Calculated properties

Compound; Symmetry; System; Functional; Remark; Result
beta-Si3N4; P63/m; interstitial Ta, charge -2, spin 1/2, about C1 symmetry, nucleus: Si with 4 N at 1.78 to 1.83 Å, 2.58 Å from the atom with the most spin; r²SCAN on HSE06 geometries; a lower, rearranged state exists; ∫(ρ↑ − ρ↓) dV over the atom's Voronoi cell 0.008 electrons
diamond cubic Si; Fd-3m; Ru_i, charge -1, spin 1/2, about D2d symmetry, nucleus: Si with 4 Si at 2.36 Å, 6.09 Å from the atom with the most spin, mean of 8 alike; PBEsol on HSE06 geometries; -; ∫(ρ↑ − ρ↓) dV over the atom's Voronoi cell 0.002 electrons
low quartz (SiO2); -; Pt_Si, charge +1, spin 1/2, about C2 symmetry, nucleus: Si with 4 O at 1.59 to 1.68 Å, 3.13 Å from the atom with the most spin, mean of 2 alike; HSE06; the ground state is unsure; "∫(ρ↑ − ρ↓) dV over the atom's Voronoi cell 0.001 electrons; Nd↑ − Nd↓ in the atom's PAW sphere 0.001 electrons"
4H-SiC; -; P_C-V_C associate, 4H polytype, charge +2, spin 1/2, on the quasi-cubic site of C and the quasi-cubic site of C, about C1 symmetry, nucleus: Si with 3 C at 1.87 to 1.91 Å and 1 Si at 2.63 Å, 3.31 Å from the atom with the most spin; DD-PBE0 on HSE06 geometries; -; ∫(ρ↑ − ρ↓) dV over the atom's Voronoi cell 0.078 electrons
monoclinic HfO2; -; Si_Hf-V_O associate, charge -1, spin 1/2, on the O site with 3 Hf at a mean 2.08 Å, about C1 symmetry, nucleus: Si with 2 O at 1.70 to 1.74 Å and 1 Hf at 2.75 Å, part of the defect and with the most spin; PBEsol on HSE06 geometries; -; ∫(ρ↑ − ρ↓) dV over the atom's Voronoi cell 0.479 electrons
rutile (TiO2); -; H_i, charge 0, spin 1/2, about C1 symmetry, nucleus: Ti with 6 O at 1.91 to 2.00 Å, 3.5 Å from the atom with the most spin; r²SCAN on HSE06 geometries; -; ∫(ρ↑ − ρ↓) dV over the atom's Voronoi cell 0.032 electrons
InGaZnO4; P2/m; Sn_In-V_Ga associate, Ga and Zn ordered in rows, charge -1, spin 1/2, on the In site with 6 O at a mean 2.19 Å, about C1 symmetry, nucleus: Sn with 6 O at 2.01 to 2.14 Å, part of the defect, 4.86 Å from the atom with the most spin; HSE06; -; ∫(ρ↑ − ρ↓) dV over the atom's Voronoi cell 0.000 electrons
alpha-Al2O3; R-3c; Fe on Al's site, charge +1, spin 1, about C1 symmetry, nucleus: Fe with 6 O at 1.84 to 1.92 Å, part of the defect and with the most spin; r²SCAN on HSE06 geometries; -; ∫(ρ↑ − ρ↓) dV over the atom's Voronoi cell 1.840 electrons
hexagonal La2O3; P-3m1; C on La's site, charge +3, spin 1, about C1 symmetry, nucleus: La with 7 O at 2.32 to 2.70 Å, 2.7 Å from the atom with the most spin; r²SCAN on HSE06 geometries; "a lower, rearranged state exists; not fully relaxed"; ∫(ρ↑ − ρ↓) dV over the atom's Voronoi cell 0.011 electrons
zinc-blende Si0.5Ge0.5; -; V_Si-H_i associate, an ordered alloy, charge -2, spin 1/2, about Cs symmetry, nucleus: Si with 4 Ge at 2.40 to 2.43 Å, 4.47 Å from the atom with the most spin, mean of 2 alike; DD-PBE0 on HSE06 geometries; -; ∫(ρ↑ − ρ↓) dV over the atom's Voronoi cell 0.011 electrons